DFT results

## tetragonal nickel ruthenium silicide NiRuSi₄ (#123)
GGA-PBEsol results
remark: doubtful: the cell and its end members may not have kept one structure
energy relative to the composition-weighted average of NiSi₂ and RuSi₂ in their Fm3̄m forms: -56.90 meV per atom